{"compound": "La2O2Se (0001) [P-3m1] grown on RbSmO2 (0001) [R-3m]", "method": "r2SCAN+rVV10", "separation work [J/m2]": 0.19, "minimum atom–atom distance between film and substrate [angstrom]": 3.09, "interface dipole [eV]": 0.45}
{"compound": "I41/amd MoB(001) on I4/mcm Fe2B(001)", "method": "r2SCAN+rVV10", "separation work [J/m2]": 6.17, "minimum atom–atom distance between film and substrate [angstrom]": 1.84, "interfacial contact potential [eV]": -0.58}
{"compound": "CuZn(110) on LaB6(111) (calcium hexaboride structure)", "method": "r2SCAN+rVV10", "ideal work of separation (W_sep) [J/m2]": 1.67, "effective work of adhesion min(W_sep, 2γ_metal) [J/m2]": 1.67, "contact angle θ [degrees]": 88, "separation between the metal and substrate slabs [angstrom]": 1.80}
{"compound": "Li3Sb (110) [Fm-3m] grown on In4Te3 (010) [Pnnm]", "method": "r2SCAN+rVV10", "separation work [J/m2]": 0.53, "minimum atom–atom distance between film and substrate [angstrom]": 2.79, "interface dipole [eV]": 0.24}
{"compound": "Sr(001) on Li2O(111) (antifluorite structure)", "method": "r2SCAN+rVV10", "remark": "this method failed a lab check: a work of adhesion's change between two substrates", "ideal work of separation (W_sep) [J/m2]": 0.26, "effective work of adhesion min(W_sep, 2γ_metal) [J/m2]": 0.26, "contact angle θ [degrees]": 113}
{"compound": "WC (10-11) [P-6m2] grown on CaCd2As2 (0001) [P-3m1]", "method": "r2SCAN+rVV10", "remark": "this method failed a lab check: work of separation", "separation work [J/m2]": 2.31}
{"compound": "Na3As (0001) [P63/mmc] grown on CsPbBr3 (100) [Pm-3m]", "method": "r2SCAN+rVV10", "separation work [J/m2]": 0.80, "minimum atom–atom distance between film and substrate [angstrom]": 2.63, "interface dipole [eV]": -1.91}
{"compound": "Fd-3m Ge(100) on Imma MgB7(010)", "method": "r2SCAN+rVV10", "separation work [J/m2]": 2.15, "minimum atom–atom distance between film and substrate [angstrom]": 2.09, "interface dipole [eV]": 0.95}
{"compound": "SnO2 (100) [P42/mnm] grown on SrO2 (001) [I4/mmm]", "method": "r2SCAN+rVV10", "separation work [J/m2]": 0.35, "minimum atom–atom distance between film and substrate [angstrom]": 2.54, "interface dipole [eV]": 0.97}
{"compound": "PbSe (110) [Fm-3m] grown on GaP (110) [F-43m]", "method": "r2SCAN+rVV10", "separation work [J/m2]": 0.47, "minimum atom–atom distance between film and substrate [angstrom]": 2.47, "interface dipole [eV]": -0.78}
{"compound": "In (110) [I4/mmm] grown on Cu6Sn5 (110) [C2/c]", "method": "r2SCAN+rVV10", "separation work [J/m2]": 1.57, "minimum atom–atom distance between film and substrate [angstrom]": 2.59, "interfacial contact potential [eV]": -0.29}
{"compound": "Fm-3m NbN(100) on Fm-3m K2O(111)", "method": "r2SCAN+rVV10", "remark": "this method failed a lab check: work of separation", "separation work [J/m2]": 0.38}
{"compound": "PtCoO2 (01-12) [R-3m] grown on NaHF2 (01-12) [R-3m]", "method": "r2SCAN+rVV10", "remark": "this method failed a lab check: work of separation", "separation work [J/m2]": 0.51}
{"compound": "TaSb2 (10-1) [C2/m] grown on Rb2S (111) [Fm-3m]", "method": "r2SCAN+rVV10", "remark": "this method failed a lab check: work of separation", "separation work [J/m2]": 0.38}
{"compound": "P6/mmm NdGa2(10-12) on I4/mmm TiGa3(001)", "method": "r2SCAN+rVV10", "separation work [J/m2]": 2.18, "minimum atom–atom distance between film and substrate [angstrom]": 2.47, "interfacial contact potential [eV]": 0.01}
{"compound": "P4/mmm MnPt(110) on P6/mmm AlB2(10-11)", "method": "r2SCAN+rVV10", "separation work [J/m2]": 3.38, "minimum atom–atom distance between film and substrate [angstrom]": 2.18, "interfacial contact potential [eV]": -0.03}